compound & space group & system & functional & result \\
\hline
wurtzite InN & P63mc & +1.5% shear strain between [1-100] and [0001] & PBEsol & mean nearest-neighbour (NN) spacing 2.156 Å; smallest first-neighbour distance of nitrogen 2.156 Å; maximum distance from N to its first-shell neighbors 2.166 Å \\
TiMo3S5Se3 & No. 156 & in the TiSn3S5Se3 lattice & rVV10 & mean nearest-neighbour (NN) spacing 2.559 Å; mean distance d_avg of the 6 nearest atoms from the Mo site 2.565 Å \\
kotulskite (PdTe) & - & (0001) biaxial strain, ε_∥ = +1%, ε_⊥ = 0 & r2SCAN & mean nearest-neighbour (NN) spacing 2.830 Å; smallest first-neighbour distance of palladium 2.830 Å; maximum distance from Pd to its first-shell neighbors 2.868 Å \\
In4NPAs2 & No. 156 & (10-10) biaxial strain, ε_∥ = +3%, ε_⊥ = 0 & r2SCAN & mean nearest-neighbour (NN) spacing 2.469 Å; smallest first-neighbour distance of indium 2.193 Å; maximum distance from In to its first-shell neighbors 2.726 Å \\
ordered Cd2Sn0.5Ge0.5O4 & No. 12 & (010) biaxial strain, ε_∥ = +1.5%, ε_⊥ = 0 & HSE06 & mean nearest-neighbour (NN) spacing 2.037 Å; smallest first-neighbour distance of germanium 1.867 Å; maximum distance from Ge to its first-shell neighbors 2.022 Å \\
IrAlS & No. 31 & in the IrGaS lattice & r2SCAN & mean nearest-neighbour (NN) spacing 2.350 Å; mean distance d_avg of the 6 nearest atoms from the Al site 2.639 Å \\
BaPdAgCd & No. 160 & in the BaPdAgIn lattice & r2SCAN & mean nearest-neighbour (NN) spacing 2.899 Å; mean distance d_avg of the 6 nearest atoms from the Cd site 2.789 Å \\
Mg2Pt6C & No. 225 & in the Mg2Rh6C lattice & r2SCAN & mean nearest-neighbour (NN) spacing 2.183 Å; mean first-shell distance at the Pt site 2.012 Å \\
ScNiF6 & No. 2 & in the ScPtF6 lattice & r2SCAN & mean nearest-neighbour (NN) spacing 1.922 Å; mean distance d_avg of the 6 nearest atoms from the Ni site 1.911 Å \\
In2O3 & No. 148 & strained +0.75% in shear between [11-20] and [1-100] & r2SCAN & mean nearest-neighbour (NN) spacing 2.119 Å; smallest first-neighbour distance of indium 2.102 Å; maximum distance from In to its first-shell neighbors 2.340 Å \\
Ti4Al3 & No. 191 & strained +3% in shear between [1-100] and [0001] & r2SCAN & mean nearest-neighbour (NN) spacing 2.564 Å; smallest first-neighbour distance of aluminum 2.574 Å; maximum distance from Al to its first-shell neighbors 2.920 Å \\
PbGeSe2 & No. 129 & in the PbSnSe2 lattice & r2SCAN & mean nearest-neighbour (NN) spacing 2.701 Å; mean distance d_avg of the 6 nearest atoms from the Ge site 3.023 Å \\
LaNi3Ag2 & Cmmm & on the lattice of LaNi3Cu2 & r2SCAN & mean nearest-neighbour (NN) spacing 2.470 Å; mean distance d_avg of the 8 nearest atoms from the Ag site 2.519 Å \\
Cu2AuIn2 & No. 156 & in the Ni2AuIn2 lattice & r2SCAN & mean nearest-neighbour (NN) spacing 2.564 Å; mean distance d_avg of the 11 nearest atoms from the Cu site 2.719 Å \\
ordered Hg0.2Zn0.8S & No. 82 & (001) biaxial strain, ε_∥ = +1.6%, ε_⊥ = 0 & r2SCAN & mean nearest-neighbour (NN) spacing 2.382 Å; smallest first-neighbour distance of zinc 2.359 Å; maximum distance from Zn to its first-shell neighbors 2.373 Å \\
In3AlP2Sb2 & Pmm2 & on the lattice of In3AlP2As2 & r2SCAN & mean nearest-neighbour (NN) spacing 2.515 Å; mean distance d_avg of the 4 nearest atoms from the Sb site 2.650 Å \\